Simulation summary

According to HSE06 ΔSCF on r2SCAN geometries, an O atom (neighbours Ga at 1.82 Å (which has 4 O), Zn at 1.99 Å (5 O), In at 2.09 Å (5 O); 2.48 Å from the defect) at an O vacancy holding one H (charge +1; as H on metal; the missing O was bonded to 1 In and 2 Ga; nearest metals Ga at 1.7 Å, In at 2.2 Å, Ga at 2.5 Å, Zn at 3.0 Å and Ga at 3.5 Å) in a-InGaZnO4 (low density, 5.53 g/cc) (remark: not checked against measurements; a learned potential made the glass; without the cell's charged background, about 0.2 eV higher per unit of positive charge) has a ΔBE(O 1s) relative to the O mean in the defect-free film of 0.26 eV.